When Pd3 Pt2 Ru1 Si3 [Amm2, No. 38] is calculated with MACE-MPA-0 (machine-learned potential) (remark: doubtful: the cell and its end members may not have kept one structure), the excess enthalpy over a mechanical mixture of P-62m PdRuSi and P-62m PdPtSi is -11.23 meV atom⁻¹.

When Pd3 Pt1 Ru2 Si3 [Amm2, No. 38] is calculated with vdW-DF-C09 (remark: doubtful: it includes the strain energy of another functional's geometry), the excess enthalpy over a mechanical mixture of P-62m PdRuSi and P-62m PdPtSi is -12.92 meV atom⁻¹.